[r²SCAN+rVV10] 3-atom Ni cluster on the TiN(111) surface terminated with a monolayer of NH substituting for the next N layer, lowest form found, unreacted with the surface (remark: this method missed its lab check; an idealized termination): binding energy per atom relative to isolated adatoms (positive = bound) = 0.43 eV, energy per atom relative to the bulk metal = 1.45 eV, energy released per atom on forming the adsorbed cluster from free gas-phase atoms (positive if exothermic) = 3.40 eV
[DD-PBE0 on HSE06 geometries] anatase titanium(IV) oxide, nearest-neighbor V(Ti)–V(O) pair, charge -1, spin 1/2, about Cs symmetry, nucleus: O with 3 Ti at 1.93 to 2.00 Å, 2.66 Å from the atom with the most spin, mean of 2 alike (remark: this charge is never the stable one): Fermi contact hyperfine coupling a_iso of ¹⁷O = -10.1 MHz, electron–nuclear dipolar coupling constant T for ¹⁷O (A∥ = A_iso + 2T) = -8.14 MHz, ¹⁷O NQCC = -1.15 MHz, atomic spin population (Voronoi partitioning) = 0.048 electrons
[RPA@PBEsol//r²SCAN+rVV10] SiCl₄ on Si(100)-(2×1) where every dimer carries one NH₂ on one atom and one H on the other, the NH₂ always on the same side of the row, coverage 0.85 per nm², intact (remark: not checked against measurements): adsorbate binding energy E_b (more negative = stronger binding) = -0.26 eV
[rev-vdW-DF2//r²SCAN+rVV10] HfO₂(-111) (monoclinic phase, bare surface), reaction Hf(CH3COO)* + CH3COOH(g) → Hf(CH3COO)2* + H* (on O) at a top Hf atom (originally bonded to 6 O), 1.31 nm² cell (remark: not checked against measurements; a state may be metastable): reaction energy of ligand uptake = -1.85 eV
[hybrid DFT (HSE06)] low quartz (silicon(IV) oxide), F(O) (remark: this method missed its lab check): maximum stable charge state = 1 e, lowest charge state that is stable = -1 e
[ωB97M-V//ωB97X-D3(BJ)] gas-phase dissociative ionization e⁻ + MoOCl(NEtMe) → MoCl(NEtMe)⁺ (rearranged) + O + 2 e⁻ (remark: not checked against measurements; a ground state's spin is unsure): thermochemical threshold at 0 K = 13.14 eV
[optB88-vdW//rev-vdW-DF2] *CH₃CH(CH₂)OH → *CH₃C(CH₂)OH + *H over Ru(0001) (remark: not checked against measurements): ΔE_r (each adsorbed species calculated separately) = -0.31 eV
[r²SCAN+rVV10] β-Si3N4(0001) with 6.0 NH2 and 6.0 NH per nm², I atom (no bond to the surface; accepting 3 H bonds from N) of reacted HI (split into I (with no bond to the surface) and H (on N)), coverage 0.67 per nm² (remark: other products may be lower): minimum H-to-acceptor distance in H-bonds accepted from nitrogen donors = 2.35 Å, z − z(top heavy atom of the adsorbate-free surface) = 2.3 Å
[r²SCAN+rVV10] NH3 adsorbed on fluorinated MgO(111), with 13.1 bridging F per nm², coverage 1.09 per nm², intact: shortest nonbonded distance from N of the adsorbed species to Mg of the substrate surface = 3.03 Å, largest change in d(N–H) from the free to the adsorbed molecule = 0.000 Å
[LAK on r²SCAN geometries] amorphous 5:1:6 indium-gallium-zinc oxide, Zn atom (bonded to 4 O; 3.45 Å from the defect) at an O vacancy holding one H (charge -1; as H on metal; the missing O was bonded to 1 In and 3 Zn; nearest metals Zn at 1.6 Å, Zn at 1.8 Å, In at 2.0 Å, Zn at 2.2 Å and Zn at 3.1 Å) (remark: such values missed their lab check; a learned potential made the glass; it may ionize in a larger cell; metals trap two of the electrons, and in HSE06 such forms are almost never as stable as charge +1; the sign means little, as η is near 1): ⁶⁷Zn C_Q = -12.2 MHz
[ωB97M-V//ωB97X-D3(BJ)] dissociative ionization of gaseous CH₂CN into CHCN + H⁺ + 2 e⁻ by electron impact, parent molecule: cyanomethyl radical (remark: not checked against measurements): thermochemical threshold at 0 K = 17.85 eV
[rev-vdW-DF2] BO* → B* + O* step on silicon-terminated C54-TiSi₂(111) (remark: not checked against measurements; the surface itself rearranges): ΔE_r (each adsorbed species calculated separately) = -0.36 eV